DFT results

r2SCAN meta-GGA gives intermetallic NiPb2Bi2 in P4bm, tetragonal a shear modulus μ of 13 GPa and a Young's modulus of 36 GPa.
HSE06 hybrid DFT gives Hf2(CN2)N2 in P-3m1, trigonal a computed bandgap energy of 3.53 eV.
the study of a defect (r²SCAN+rVV10, against HSE06's band edges, with one trapped carrier's self-interaction removed) gives Sb on Te's site in BeTe in F-43m a formation energy of the defect with the Fermi level at mid-gap, under growth conditions that favour it of 0.43 eV.
HSE06 hybrid DFT predicts that NaSn2O3(OH)3 in Cm, monoclinic has a computed smallest direct gap of 4.58 eV.
learned potential, on a structure that it relaxed and DFT didn't gives the (001) surface of FeNi2Te in I4/mmm (slab: large) a ΔE_O* (MLFF energy and relaxation, not DFT-relaxed) of 2.97 eV.
r²SCAN+rVV10 gives La4RhTe3 (lanthanum rhodium telluride) in P2/c, monoclinic (remark: the magnetic order is undecided) a net spin moment of 0.12 μB/atom.
an optimally tuned hybrid (PBE-based) gives TlAsS3 in Immm, orthorhombic a tuned SR EXX fraction of 25.8 % and a mean-square spread of the Wannier orbital chosen for optimal tuning of 2.63 Å².
HSE06 hybrid DFT predicts that ZnO (zinc oxide) in I4/m, tetragonal has a computed bandgap energy of 2.80 eV. Measurements on ZnO (wurtzite, P63mc) find a band gap of 3.2 eV.
r2SCAN meta-GGA gives LT-TiPtGe a mean atomic volume of 17.5 A^3/atom.
r²SCAN+rVV10 predicts that Nb4HSe8 in P63/mmc, hexagonal has an E_form of -0.98 eV/atom.
r²SCAN+rVV10 predicts that CaTe (calcium telluride) in P63/mmc, hexagonal has a shear modulus μ of 26 GPa and a Young's modulus of 65 GPa.
r2SCAN meta-GGA predicts that WReO6 in P4/mmm has a shear modulus μ of 137 GPa and a Young's modulus of 350 GPa.
HSE06 hybrid DFT gives Si in P-3m1 a computed bandgap energy of 0.00 eV. Measurements on Si (phase not stated) find a band gap of 1.12 eV (298 K, indirect, bulk).
HSE06 hybrid DFT gives FeTaO4 (iron(III) tantalate) in P2/c, monoclinic an E_form of -2.46 eV/atom.
r2SCAN meta-GGA predicts that YTa2O5N in Pnma, orthorhombic has an E_form of -3.04 eV/atom.
r2SCAN meta-GGA gives a (102)-oriented intermetallic KPtGa6 surface in P4/mmm, tetragonal a surface energy σ of 0.78 J/m^2.
r2SCAN meta-GGA gives the (211) surface of Ba2PbTiO6 in Fm-3m an ionisation energy of 5.33 eV.
r²SCAN+rVV10 gives Y2ZnTe4 (yttrium zinc telluride) in Pnma, orthorhombic a mass density of 5.36 g/cc, an energy above the convex hull of competing phases of 40 meV atom⁻¹ and a cohesive energy of the solid of 4.23 eV/atom.
r²SCAN+U predicts that Mg3FeO4 (magnesium iron oxide) in Pm-3m, cubic has a mass density of 4.18 g/cc and an energy above the convex hull of competing phases of 19 meV atom⁻¹.
r2SCAN meta-GGA gives Fe4NiSb4 (iron nickel antimonide) in I4/m, tetragonal a mass density of 7.56 g/cc, an energy above the convex hull of competing phases of 129 meV atom⁻¹, a cohesive energy of the solid of 3.66 eV/atom and a density of states at the Fermi level of 0.44 per eV per atom.
r²SCAN+rVV10 predicts that CaO2 in I4/mmm has a mean atomic volume of 11.8 A^3/atom.
r²SCAN+rVV10 gives BaAgSF in P4/nmm an E_form of -2.30 eV/atom.
r2SCAN meta-GGA gives K2Na2GaVN4 in P21/c, monoclinic a mass density of 3.25 g/cc, an energy above the convex hull of competing phases of 23 meV atom⁻¹ and a cohesive energy of the solid of 3.58 eV/atom.
r2SCAN meta-GGA gives intermetallic FePd2Au2 in I4/mmm, tetragonal a mass density of 14.10 g/cc, an energy above the convex hull of competing phases of 3 meV atom⁻¹, a cohesive energy of the solid of 4.05 eV/atom and a density of states at the Fermi level of 0.40 per eV per atom.
r²SCAN+rVV10 predicts that Hg5Cd5Te2S8 in P21, monoclinic has an E_form of -0.47 eV/atom.
HSE06 hybrid DFT predicts that Li2CuF4 (lithium copper fluoride) in Fd-3m, cubic has a computed bandgap energy of 3.93 eV.
HSE06 hybrid DFT gives CuScW2O8 (copper scandium tungsten oxide) in C2/c, monoclinic a computed smallest direct gap of 2.04 eV.
r2SCAN meta-GGA gives a (221)-oriented gamma′-TaCo3 surface a surface energy σ of 2.86 J/m^2.
HSE06 hybrid DFT predicts that Be2GeSiAs4 in Pc, monoclinic has a computed bandgap energy of 1.35 eV.
r2SCAN meta-GGA predicts that Li2Sc2Hf2N5 (lithium scandium hafnium nitride) in P-3m1, trigonal has a mass density of 6.31 g/cc, an energy above the convex hull of competing phases of 28 meV atom⁻¹, a cohesive energy of the solid of 6.12 eV/atom and a density of states at the Fermi level of 0.11 per eV per atom.
r2SCAN meta-GGA gives Li2ZnSnSe2S2 in P21 a bulk modulus K of 38 GPa.
r²SCAN+rVV10 gives Ca2Mg(CN2)3 in R-3c a mass density of 2.39 g/cc, an energy above the convex hull of competing phases of 14 meV atom⁻¹ and a cohesive energy of the solid of 5.80 eV/atom.